DFT results

Task: estimate the r2SCAN meta-GGA result for TaNb3P4 [C2] (+0.75% uniaxial strain along [100]).
Answer: cell parameter a 4.751 Å, lattice parameter b 11.38 Å, c lattice constant 4.717 Å, crystallographic density D_x 7.598 g/cm3, mean distance to the closest neighbouring atom 2.534 Å and shortest center-to-vertex distance in the Nb coordination polyhedron 2.534 Å

Task: estimate the PBE+D3(BJ) result for orthorhombic SnIn2CuAu4 [Pmm2, No. 25] (under 4 GPa).
Answer: DOS within ~0.2 eV of E_F 0.346 states/eV per atom